Calculated properties

Cs$_{4}$Rb$_{2}$SbP (P-6m2) by DFT-PBEsol -> lowest optical phonon frequency at Γ (imaginary shown as negative) 30.58 cm-1
Ti$_{15}$Ru (Pm-3m) by PET-OMat-S (machine-learned potential) -> lowest optical phonon frequency at Γ (imaginary shown as negative) -123.2 cm-1
D022 TaAl$_{3}$ (I4/mmm) by PET-OMat-S (machine-learned potential) -> lowest optical phonon frequency at Γ (imaginary shown as negative) 164.8 cm-1
CoAu$_{2}$Pd (P4/mmm) by MACE-MPA-0 (machine-learned potential) -> lowest optical phonon frequency at Γ (imaginary shown as negative) 70.12 cm-1
ZrNi$_{3}$Ge$_{2}$Si$_{2}$ (Pm) by SevenNet-l3i5 (machine-learned potential) -> lowest optical phonon frequency at Γ (imaginary shown as negative) 50.09 cm-1
TlIn$_{4}$I$_{5}$ (R-3m) by PBEsol0 -> lowest optical phonon frequency at Γ (imaginary shown as negative) 23.82 cm-1
Zr$_{5}$Ni$_{2}$Au (P-4m2) by EAM (force field) -> lowest optical phonon frequency at Γ (imaginary shown as negative) -31.46 cm-1
nickeline (NiAs) (P6$_{3}$/mmc), +2.25% isotropic strain within the (0001) plane by CHGNet 0.3.0 (machine-learned potential) -> lowest optical phonon frequency at Γ (imaginary shown as negative) 47.43 cm-1
Ni$_{3}$Au$_{2}$AgBi$_{2}$ (Amm2) by PET-OMat-S (machine-learned potential) -> lowest optical phonon frequency at Γ (imaginary shown as negative) 27.35 cm-1
CoNi$_{4}$ (I4/m) by DFT (LDA) -> lowest optical phonon frequency at Γ (imaginary shown as negative) 219.4 cm-1
Ti3NbRu2 (P4/mmm) by PET-OMat-S (machine-learned potential) -> lowest optical phonon frequency at Γ (imaginary shown as negative) 106.1 cm-1
CH3SiNO (Pnma), at 4 GPa by HSE06+D3(BJ) -> lowest optical phonon frequency at Γ (imaginary shown as negative) 75.11 cm-1
Pd$_{8}$Ag (I4/mmm) by DFT-PBEsol -> lowest optical phonon frequency at Γ (imaginary shown as negative) -47.42 cm-1
Ir7Pb (Fm-3m) by DFT-PBEsol -> lowest optical phonon frequency at Γ (imaginary shown as negative) 70.62 cm-1
Zr2NbSb (Ama2) by PET-OMAD-S (machine-learned potential) -> lowest optical phonon frequency at Γ (imaginary shown as negative) 88.94 cm-1
RuF2I2 (#65) by rVV10 (remark: not the ground state) -> lowest optical phonon frequency at Γ (imaginary shown as negative) 95.65 cm-1